1. Y2BiTe (space group R-3m), (11-20) surface, 4.4 Å film: HSE06 calculated E_gap 0.0 eV
2. InPd2BaGe (space group No. 129), (100) surface, 9.0 Å thick film: HSEsol (remark: doubtful: it includes the strain energy of another functional's geometry) surface energy γ 0.9 J/m²
3. NbW2TiO8 (space group No. 35), (100) surface, 10.1 Å thick film: PBEsol surface energy γ 1.2 J/m²
4. Al4Pd3Mn (space group No. 123), rhenium substitutional on manganese (Re_{Mn}), sublattice concentration 1/4: PBEsol unit-cell parameter a 2.977 Å, cell parameter along the c axis 12.42 Å, ⟨d_NN⟩ (dopant site, 8-fold coordination) 2.591 Å, change in average atomic volume 1.329 %
5. CuCaAs (space group No. 189): PBEsol formation enthalpy -0.7 eV/atom
6. VYO4 (space group No. 141), tin substitutional on vanadium (Sn_{V}), sublattice concentration 1/6: PBEsol net magnetic moment of the simulation cell (spin only) 1.001 μB, maximum atom-resolved spin moment 0.109 μB
7. zircon VScO4, sulfur substitutional on oxygen (S_{O}), sublattice concentration 1/24: PBEsol energy of substitution 4.0 eV
8. Mg2ScSn3 (space group Cmmm), (100) surface, 9.0 Å film: MACE-MPA-0 (machine-learned potential) surface energy γ 0.6 J/m²